DFT results

r2SCAN run on Eu2ZnO2Cl4 (P-4m2, no. 115) finished: formation energy per atom = -2.37 eV atom⁻¹
r2SCAN+rVV10 run on Ge3O4F4 (P21/c, no. 14) finished: incompressibility = 79 GPa
r2SCAN run on Sc4Sn3S12 (P2/m, no. 10) finished: density = 3.48 g/cm^3, crystal binding energy relative to isolated atoms = 4.56 eV atom⁻¹
PBE run on YPt2Al3 (P6/mmm, no. 191) finished: magnetization M = 0.00 μB/atom
PBE+D3 run on NOCl2 (P21, no. 4) finished: formation energy per atom = -0.12 eV atom⁻¹
r2SCAN+rVV10 run on LiMnF4 (P2/c, no. 13) finished: formation energy per atom = -3.00 eV atom⁻¹
r2SCAN run on YHfPt2In (P42/mnm, no. 136) finished: magnetization M = 0.00 μB/atom
r2SCAN+U run on Cr5O12 (R32) finished: calculated direct band gap = 1.71 eV
a test of r2SCAN+U+rVV10's magnetic order (no splitting calculated) run on LiTi2Cl6 (C2, no. 5) finished: average altermagnetic splitting ⟨ΔE⟩ from HSE06 = 0.000 eV
r2SCAN+rVV10 run on Sr2CuO2F2 (I4/mmm, no. 139) finished: V/N = 14.2 Å3/atom
r2SCAN+U run on Li7Fe7Mo2O16 (C2/m, no. 12) finished: calculated bandgap = 0.91 eV
r2SCAN run on Ir2MnAl (R-3m, no. 166) finished: formation energy per atom = -0.76 eV atom⁻¹
PBEsol run on Cs2KAuSe2 (Ibam, no. 72) finished: magnetization M = 0.00 μB/atom
r2SCAN+D3 run on Mg(OH)2·H2O (P21) finished: density = 2.33 g/cm^3, signed distance to the hull of all other phases (positive above) = 48 meV/atom
r2SCAN run on ScTa2CoB4 (Immm, no. 71) finished: formation energy per atom = -0.47 eV atom⁻¹
r2SCAN+rVV10 run on KEuPSe4 (P21/m, no. 11) finished: formation energy per atom = -1.16 eV atom⁻¹
r2SCAN run on Mg2CoPd5B2 (P4/mbm, no. 127) finished: V/N = 13.3 Å3/atom
HSE06 run on Hg4I7Br (Pmm2, no. 25) finished: calculated bandgap = 2.01 eV
PBE run on Li2O (lithium oxide) (P63mc, no. 186) finished: density = 1.92 g/cm^3, crystal binding energy relative to isolated atoms = 3.84 eV atom⁻¹; vs experiment: Li2O (Fm-3m): density 2 g/cm³ (293 K), cohesive energy 279.7 kcal/mol (experimental atomization energy per formula unit)
HSE06 run on Na2MgGe5 (I-42d, no. 122) finished: calculated bandgap = 1.03 eV
r2SCAN run on CeRhZn (Pnma, no. 62), without spin polarization finished: density = 8.96 g/cm^3, crystal binding energy relative to isolated atoms = 4.32 eV atom⁻¹, electronic density of states at the Fermi level N(E_F) = 1.09 per eV per atom
r2SCANh run on Ba2SnWO6 (R3, no. 146) finished: calculated bandgap = 2.60 eV
r2SCAN+D4 run on Si(CN)Cl3 (R3m, no. 160) finished: calculated bandgap = 5.94 eV
PBE run on BP3N6 (P-1, no. 2) finished: density = 3.12 g/cm^3, signed distance to the hull of all other phases (positive above) = 48 meV/atom, crystal binding energy relative to isolated atoms = 5.25 eV atom⁻¹